Ta(NH)Cl4* dissociation into TaCl4* + NH* on the nitrogen-terminated (10-11) surface of ε-TaN was studied in harmonic transition-state theory on RPBE//rev-vdW-DF2 (remark: the barrier may be far too high, as the path may not begin at the reactant's lowest pose), where its log10 of the reverse reaction rate per site in s⁻¹ at unit coverages and 300 °C equals -3.1.
Within RPBE//rev-vdW-DF2, the reaction (Cp)* → CHCHCHCHCH* on Co/Si-terminated CoSi(100) (remark: the barrier may be too low, as DFT didn't follow the whole path) is found to have a barrier height from the adsorbed reactant to the transition state of 1.15 eV.
Within r2SCAN with HSE06 band edges + a polaron self-interaction correction, Si incorporated on the Hf sublattice in orthorhombic ordered Hf0.5Zr0.5O2 in Cmmm, #65 is found to have a 0–0 transition energy for electron capture starting from charge state +1 of 4.40 eV, a lattice reorganization energy λ (e⁻ capture, initial q = +1) of 1.24 eV, an avg. phonon energy (e⁻ capture at q = +1) of 56 meV, a lower-bound estimate of the Huang–Rhys parameter S for electron trapping in charge state +1 of 22.0, a classical CC-diagram barrier to nonradiative electron trapping by a defect of charge +1 of 2.01 eV and a full width at half maximum of the emission band at 300 K for electron capture at charge +1 of 0.70 eV.
Within HSE06-D3(BJ)//r2SCAN+rVV10, the reaction GeH3* + H* → GeH2* + H2(g) (elimination from an adsorbed fragment; the group's H leaves with the other site's H) at neighbouring atoms of two dimers in one row (Ge-GeH3 and Ge-H) on otherwise H-saturated Si(001)(2×1) (2.36 nm² cell) (remark: not checked against measurements) is found to have a forward reaction barrier, E_a,fwd of 2.21 eV and a backward barrier from an intermediate of 1.35 eV.
Within r2SCAN+rVV10//rev-vdW-DF2, RuH(PF3)2 on Ru(0001) (remark: the same calculation in rev-vdW-DF2 missed its lab check; a bond is so stretched that an adsorbate may be little more than its pieces; a ligand is bound by another atom than usual; some starts fell apart, so it may be short-lived) is found to have an energy of formation from Ru(s), HF(g), PH3(g) and H2(g) of -5.87 eV.
Within RPBE//rev-vdW-DF2, CH3CH2CHCH2 on Rh(211) (remark: the same calculation in rev-vdW-DF2 missed its lab check) is found to have an E_ads (negative if bound) of -0.69 eV and a ΔE_f [CH4(g)/H2(g) reference] of 3.14 eV.
the Σ27 (115)[1-10] symmetric tilt grain boundary in CsCl-type IrAl was studied in r2SCAN (remark: not checked against measurements), where its work of separation (W_sep) equals 3.79 J m-2.
gaseous GeClI⁺ (doublet, cation of: chloroiodogermylene) was studied in ωB97X-D3(BJ), where its stockholder (Hirshfeld) charge on Ge equals 0.62 e, its stockholder (Hirshfeld) charge on Cl equals 0.07 e, its stockholder (Hirshfeld) charge on I equals 0.31 e, its unpaired spin population on germanium from Hirshfeld analysis equals 0.48, its unpaired spin population on chlorine from Hirshfeld analysis equals 0.16 and its unpaired spin population on iodine from Hirshfeld analysis equals 0.36.
Within ωB97X-D3(BJ), gaseous HfCp2F2⁺ (doublet, cation of: bis(cyclopentadienyl)difluorohafnium) is found to have a vibrational zero-point energy of 4.706 eV.
The ligand transfer O* + Hhfac → O-H* + hfac*, which hands hfac to a top Mo atom (originally bonded to 6 O) on clean (010) facet of α-MoO3 (1.29 nm² cell) was studied in rev-vdW-DF2//r2SCAN+rVV10 (remark: not checked against measurements; a surface atom is also pulled from its site; the slab may be too thin), where its reaction energy referenced to the separated reactants equals 0.55 eV.
gaseous ReO2F3 (name: trifluorodioxorhenium) was studied in B2GP-PLYP-D3(BJ)//ωB97X-D3(BJ) (remark: not checked against measurements), where its adiabatic ionization potential equals 13.03 eV, its vertical electron affinity equals 2.26 eV, its EA_ad equals 2.90 eV and its first VDE of the corresponding monoanion equals 3.30 eV.
Within BEEF-vdW on rescaled rev-vdW-DF2 geometries, Al substituting for one Ni atom 2.0 Å beneath the (111) surface of ferromagnetic Ni (remark: the same calculation in rev-vdW-DF2 missed its lab check on pure metals) is found to have an E_sub (Al from Al(s), Ni to FM Ni(s)) of -1.62 eV and a seg. energy (ref. like site at depth 4.0 Å, negative favors this site) of -0.11 eV.
Within r2SCAN, an O atom (neighbours Ga at 1.88 Å (which has 4 O), Ga at 1.92 Å (5 O), Zn at 2.21 Å (5 O), In at 2.31 Å (5 O); 2.72 Å from the defect) at an O vacancy holding two H (charge +1; as H2; the missing O was bonded to 2 In, 1 Ga and 1 Zn; nearest metals Zn at 2.3 Å, In at 2.3 Å, In at 2.5 Å, Ga at 2.5 Å and In at 3.3 Å) in amorphous In-Ga-Zn-O (In:Ga:Zn = 1:2:1) (remark: not checked against measurements; a learned potential made the glass; this form is never the stable one in HSE06) is found to have a Fermi contact coupling A_iso of ¹⁷O of -65.2 MHz, a ¹⁷O hyperfine principal value (smallest in magnitude) of -55.7 MHz, a ¹⁷O hyperfine coupling A_yy (intermediate-magnitude principal value) of -56.3 MHz and a ¹⁷O hyperfine principal value (largest in magnitude) of -83.8 MHz.
Within r2SCAN+rVV10, wurtzite GaN with 41.7% Sc on the cation sublattice ((0001) film at +1% biaxial strain, one quasi-random Ga28Sc20N48 cell) (remark: not checked against measurements) is found to have an electromechanical coupling coefficient k_t² of 20.6 %.
Within r2SCAN (VASP), Se on As's site at the intrinsic stacking fault on (111) in InAs in F-43m (charge +1, relative to its site in the bulk on the polar fault's lower-energy side) (remark: not checked against measurements; uncertain by about 0.005 eV from the potential step across the fault) is found to have a site energy at 0.4 Å from the fault center toward the anion face (hexagonal stacking) of -0.001 eV, an E_seg (hexagonal stacking, 3.1 Å from the fault midplane toward the cation face) of -0.008 eV, a site energy at 4.0 Å from the fault center toward the anion face (cubic stacking) of 0.024 eV and a site energy at 11.1 Å from the fault center toward the anion face (cubic stacking) of 0.029 eV.
Within HSE06-D3(BJ)//r2SCAN+rVV10, the reaction Al* + 3 F* + 2 SiCl4(g) → Al vacancy + AlFCl2(g) + 2 SiFCl3(g) at a top Al atom (originally bonded to 3 O and 3 F) on fluorinated alpha-Al2O3(0001), 15.3 F/nm² (1.37 nm² cell) (remark: r2SCAN+rVV10 missed its lab check on which materials etch) is found to have an overall reaction energy, normalised to the number of atoms removed of 4.05 eV.